compound & space group & functional & result \\
\hline
cubic Laves phase Ir$_2$Np & - & r²SCAN & bulk modulus 211 GPa \\
InSc$_2$AgTe$_4$ & #63 & HSE & calculated least direct gap 0.42 eV; calculated band gap with spin-orbit coupling 0.18 eV; calculated least direct gap with spin-orbit coupling 0.39 eV \\
A15 HgTi$_3$ & - & r²SCAN & calculated band gap 0.0 eV \\
tetragonal nickel chromite & - & r2SCAN+U & other spins edge below the valence band top 0.44 eV; other spins edge above the conduction band bottom 0.90 eV \\
Ag3Au2Zn3 & Pmmm & r²SCAN & calculated band gap 0.0 eV \\
AgNi$_2$Sc & #123 & r²SCAN & interband ε2 (0.5 eV) 11; interband ε2 (0.75 eV) 22; interband ε2 (1 eV) 34; interband ε2 (1.25 eV) 44; interband ε2 (1.5 eV) 53; interband ε2 (2 eV) 33 \\
barium pentafluoroaluminate & #14 & r²SCAN & gap slope with pressure 144 meV/GPa; calculated gap slope with log volume -7.44 eV; calculated least direct gap slope with log volume -7.44 eV; hydrostatic bulk modulus 51.8 GPa \\
TcLi$_8$O$_6$ & #148 & r²SCAN & energy above hull 0.0 meV/atom; cohesive energy 4.39 eV/atom; density 3.29 g/cm³ \\
Y3MgN & Pmmm & r²SCAN & nearest neighbours (Y–N) 2.41 Å; nearest neighbours (Y–Mg) 3.50 Å \\
Nb$_4$Li$_2$O$_{11}$ & #12 & r2SCAN+rVV10 & gap slope with pressure -16.0 meV/GPa; calculated gap slope with log volume 0.76 eV; calculated least direct gap slope with log volume 0.76 eV; hydrostatic bulk modulus 47.5 GPa \\
PdTe2 & Cmc21 & r2SCAN+rVV10 & reflectance (450 nm) 68 %; reflectance (550 nm) 69 %; reflectance (633 nm) 66 %; reflectance (650 nm) 66 % \\
C$_{12}$H$_{28}$N$_4$O$_2$P$_2$ & #2 & r2SCAN+rVV10 & nearest neighbours (C–H) 1.08 Å; nearest neighbours (C–C) 1.34 Å; nearest neighbours (C–N) 1.45 Å; nearest neighbours (P–O) 1.49 Å \\
RuK$_3$O$_3$ & #63 & r²SCAN & energy above hull 6 meV/atom; cohesive energy 3.84 eV/atom; density 3.20 g/cm³ \\
Sr$_{2}$BiZnO$_{5}$ & Cmc2$_{1}$ & r²SCAN & interband ε2 (3 eV) 1.7; interband ε2 (5 eV) 2.0 \\
NaLi4Cl5 & C2/m & HSE & calculated least direct gap 7.38 eV; calculated band gap with spin-orbit coupling 7.35 eV \\
RhNiMnGe & #119 & r²SCAN & plasma frequency 5.33 eV; rms Fermi velocity 6.10 ×10⁵ m/s; resistivity times mean free path 11.4 ×10⁻¹⁶ Ω m²; lowest plasma frequency 4.20 eV; highest plasma frequency 7.07 eV; resistivity times mean free path along best axis 6.27 ×10⁻¹⁶ Ω m² \\
MoV$_2$Ge & #131 & r²SCAN & quadrupole coupling size (Mo) 2.40 MHz; highest NQR line (Mo) 0.720 MHz; field gradient Vzz (Ge) 2.29 ×10²¹ V/m²; field gradient's asymmetry (Ge) 0.48; quadrupole coupling size (Ge) 10.8 MHz; highest NQR line (Ge) 1.77 MHz \\
LaPd2In & Pmma & r²SCAN & permittivity at 633 nm (ε1) -2.2; permittivity at 633 nm (ε2) 18 \\
Ag$_2$CaGe & #129 & r²SCAN & resistivity times mean free path along worst axis 690 ×10⁻¹⁶ Ω m² \\
Al$_4$ZnZr & #65 & r²SCAN & resistivity times mean free path along worst axis 20.7 ×10⁻¹⁶ Ω m² \\
CuBaAs & #194 & r2SCAN+rVV10 & mean Bader charge (Ba) 1.29 e; mean Bader charge (Cu) -0.08 e; mean Bader charge (As) -1.22 e \\
Zn$_2$CoHf$_6$ & #189 & r²SCAN & site moments (Co) 0.04 μB \\
Al$_7$Rh$_5$Sc$_6$ & #193 & r²SCAN & interband ε2 (3 eV) 13; interband ε2 (5 eV) 8.0 \\
TlBr$_2$ & #52 & r2SCAN+rVV10 & electron density of states mass 0.62 m_e; effective density of conduction states at 300 K 1.2e+19 per cm³; distance to the next conduction band 0.11 eV; hole mass 2.9 m_e; hole density of states mass 3.8 m_e; effective density of valence states at 300 K 1.9e+20 per cm³ \\